First-principles data

Rh3Cu2Sb in P-3m1, trigonal by DFT-r2SCAN → compression modulus 201 GPa
Ag5Hg4P8Cl5 in C2/m, monoclinic by DFT-HSE06 → calculated band gap Eg 1.95 eV
Ba2Sr3Nb10O30 in P1, triclinic by DFT-r2SCAN → magnetic moment per atom 0.00 μ_B/atom
burnt lime by DD-RSH-CAM → calculated band gap Eg 7.06 eV [expt.: band gap 6.9 eV (rocksalt)]
AgZn2AlS4 in I-42m by DFT-HSE06 → calculated band gap Eg 3.04 eV
FeCo3Ge in P213, cubic by DFT-r2SCAN → E_f 0.08 eV per atom
NiRhB in Pnma, orthorhombic by DFT-r2SCAN → calculated band gap Eg 0.00 eV
monoclinic dibarium titanate by DFT-HSE06 (remark: without LO-TO splitting) → highest phonon wavenumber at q = 0 (without LO–TO splitting) 788 cm^-1
AgCu2AsTe4 in I-42m by r²SCAN+rVV10 → compression modulus 56 GPa
Y4ZnS3 in I4/mmm, tetragonal by DFT-r2SCAN → atomic volume 22.1 Å³ per atom
Ba2CaUO6 in P21/c, monoclinic, temperature: 300 by DFT-PBEsol → largest principal value of the PBEsol BTE lattice thermal conductivity tensor at 300 K 1.74 W m-1 K-1, directionally averaged isotopically pure lattice thermal conductivity κ_lat at 300 K from the Boltzmann transport equation with the PBEsol functional 1.65 W m-1 K-1, relative contribution of four-phonon processes to the scattering of heat-carrying modes at 300 K, from the Boltzmann transport equation with the PBEsol functional 17.7 %, phonon mean free path at 50% cumulative lattice thermal conductivity at 300 K (BTE, PBEsol) 17.2 nm, κ_lat (a axis, 300 K, PBEsol BTE) 1.74 W m-1 K-1, lattice thermal conductivity along the b axis at 300 K from the Boltzmann transport equation with PBEsol 1.60 W m-1 K-1
Th3C2O in Immm, (011) surface by r²SCAN+rVV10 → γ_surf 1.38 J m⁻²
MgPb2Bi2 in Cmc21, orthorhombic by r²SCAN+rVV10 → magnetic moment per atom 0.00 μ_B/atom
NaSb2Te4 in R-3m, rhombohedral by r²SCAN+rVV10 → atomic volume 31.7 Å³ per atom
Y6Ni2Rh in Immm, orthorhombic by DFT-r2SCAN → density 5.84 g/cm³, ΔE vs. competing phases 38 meV atom⁻¹, E_coh per atom 4.75 eV per atom, D(EF) 0.79 per eV per atom
Cu2BeSiS4 in I-4, tetragonal by DFT-HSE06 → calculated band gap Eg 2.99 eV
SrGeOSe2 in P212121, orthorhombic by r²SCAN+rVV10 → density 4.61 g/cm³, ΔE vs. competing phases -28 meV atom⁻¹, E_coh per atom 4.51 eV per atom [expt.: density 4.6 g/cm³ (orthorhombic, calculated from X-ray cell)]
scheelite-type lead tungsten oxide in I41/a, tetragonal, (001)-oriented surface by r²SCAN+rVV10 → γ_surf 0.50 J m⁻²
pseudowollastonite-type strontium metagermanate by DFT-r2SCAN → calculated Kane energy EP of the lowest direct interband transition 0.01 eV
lead orthostannate in P42/mbc, tetragonal, (110)-oriented surface by DFT-r2SCAN → γ_surf 0.35 J m⁻²
LaZnSbO in P4/nmm, tetragonal by r²SCAN+rVV10 → compression modulus 69 GPa
Mg2ZnTe3 in Cc, monoclinic by DFT-HSE06 → lattice thermal conductivity (LTC) along the highest-LTC direction, HSE06-BTE, 300 K 11.41 W m-1 K-1
SrCa3V4O12 in Pm by r²SCAN+U+rVV10 → E_f -2.95 eV per atom
LiTlSnO4 in Pmc21 by Boltzmann equation in the hybrid HSE06 → coherence fraction κC/κL at 300 K (HSE06, BTE) 6.96 %, κL,max/κL,min (HSE06, 300 K) 2.2, κL along the lowest-κL direction (HSE06, 300 K) 3.55 W m-1 K-1, mean relative phonon linewidth at 300 K (HSE06) 3.3 %, HSE06-BTE ⟨κl⟩ at 300 K 4.97 W m-1 K-1